We ran PBEsol+SOC on Mn2PbAl (P4/mmm) and found that its density of states within about 0.2 eV of the Fermi level is 0.611 states/eV per atom and its largest orbital moment on one atom, in size is 0.030 μB.

When Nb2AlN (P63/mmc) (+2.4% biaxial strain in the (10-10) plane) is calculated with HSE, the density of states within about 0.2 eV of the Fermi level is 0.245 states/eV per atom, the energy relative to the unstrained cell is 17.77 meV/atom and the mean in-plane stress, positive in tension is 7.774 GPa.

When Cr2Ru3Sn (P4/mmm) (at the lattice parameters of Cr2Ru3Al) is calculated with optB88-vdW+SOC, the density of states within about 0.2 eV of the Fermi level is 1.213 states/eV per atom, the largest spin moment on one atom is 1.163 μB and the largest orbital moment on one atom, in size is 0.022 μB.

We ran TASK on Ge2Ga2S5 (P-3m1) (-3.6% biaxial (0001) strain at constant perpendicular cell length) and found that its density of states within about 0.2 eV of the Fermi level is 0.116 states/eV per atom.

We ran HSE on HfV3C3Si (R3m) (at the lattice parameters of HfTa3C3Si) and found that its density of states within about 0.2 eV of the Fermi level is 0.517 states/eV per atom.

When MnCu3 (Pm-3m) is calculated with GGA-PBEsol (remark: not the ground state), the density of states within about 0.2 eV of the Fermi level is 0.741 states/eV per atom, the mean Fermi velocity is 3.150 10⁵ m/s, the spin polarisation near the Fermi level is -70.03 %, the shear modulus (Hill average) is 54.28 GPa, the Young's modulus (Hill average) is 144.9 GPa and the elastic constant C11 is 179.5 GPa.

When LuV2 (P6/mmm) is calculated with HSE, the density of states within about 0.2 eV of the Fermi level is 0.568 states/eV per atom and the mean Fermi velocity is 4.424 10⁵ m/s.

We ran GGA-PBEsol on Zr5In2N3 (R-3m) and found that its density of states within about 0.2 eV of the Fermi level is 0.462 states/eV per atom.

When TiV2W (Immm) is calculated with SG4, the density of states within about 0.2 eV of the Fermi level is 1.357 states/eV per atom and the mean Fermi velocity is 3.170 10⁵ m/s.

We ran HISS on SrY3Mg4 (P4/mmm) (on the lattice of SrCa3Mg4) and found that its density of states within about 0.2 eV of the Fermi level is 0.816 states/eV per atom.

When AuCuIn2O2Se2 (P-4m2) (at the lattice parameters of AuCuBi2O2Se2) is calculated with r²SCAN, the density of states within about 0.2 eV of the Fermi level is 0.270 states/eV per atom.

We ran LDA+U+SOC on NdRu2AsP (I4mm) (at the lattice parameters of LaRu2AsP) and found that its density of states within about 0.2 eV of the Fermi level is 0.499 states/eV per atom, its largest spin moment on one atom is 2.810 μB and its largest orbital moment on one atom, in size is 3.706 μB.